Calculated properties

At the r2SCAN+SOC level, tetragonal HfTiNbGa (No. 99) shows a density of states within about 0.2 eV of the Fermi level of 0.956 states/eV per atom and a mean Fermi velocity of 3.606 10⁵ m/s.